[r2SCAN molecular dynamics] fluorinated monoclinic HfO2(-111), with 18.3 F per nm², one impact of a neutral 50 eV Ar atom, incident along the normal, aimed at a point 0.1 Å from the highest atom, which is F, on a line that passes 0.08 Å from F 1.8 Å above the top and 0.69 Å from Hf at the top, slab at 0 K, depths below the host's highest atom, negative above it (remark: one trajectory, not a mean): projectile kinetic energy Ek at time 63.2 fs = 0.13 eV, projectile kinetic energy Ek at time 104.9 fs = 0.20 eV, projectile kinetic energy Ek at time 145.1 fs = 0.21 eV, projectile kinetic energy Ek at time 187.1 fs = 0.20 eV